Computed values

| crystal | functional | remark | thermochemical threshold at 0 K [eV] |
|---|---|---|---|
| gas-phase dissociative ionization e⁻ + GeMe2(iPr) → GeMe2⁺ + iPr + 2 e⁻ | ωB97M-V//ωB97X-D3(BJ) | not checked against measurements | 9.54 |
| the gas-phase dissociative electron attachment e⁻ + MoPhCl5 → MoCl5⁻ + Ph | r²SCAN-D4//ωB97X-D3(BJ) | not checked against measurements | -3.07 |
| the gas-phase dissociative electron attachment e⁻ + AlCl(NHtBu) → AlCl + NHtBu⁻ | PBE0-D3(BJ)//ωB97X-D3(BJ) | not checked against measurements | 1.66 |
| gas-phase DEA reaction GeF$_{3}$ + e⁻ → GeF$_{2}$ + F⁻ | B2GP-PLYP-D3(BJ)//ωB97X-D3(BJ) | not checked against measurements | -0.50 |
| gas-phase dissociative ionization e⁻ + SnH2Me2 → SnHMe2 + H⁺ + 2 e⁻ | PBE0-D3(BJ)//ωB97X-D3(BJ) | not checked against measurements | 16.76 |
| the gas-phase dissociative ionization e⁻ + TiCpMe2 → TiCpMe⁺ + CH3 + 2 e⁻ | r²SCAN-D4//ωB97X-D3(BJ) | not checked against measurements | 8.54 |
| electron-induced loss of a singly charged hydrogen cation from gas-phase IrH(PF$_{3}$)$_{4}$ leaving neutral Ir(PF$_{3}$)$_{4}$ and 2 free electrons | PBE0-D3(BJ)//ωB97X-D3(BJ) | not checked against measurements | 17.11 |
| gas-phase ion-pair formation e⁻ + TeMe(vinyl) → TeMe⁻ + C2H3⁺ + e⁻ | r²SCAN-D4//ωB97X-D3(BJ) | not checked against measurements | 9.62 |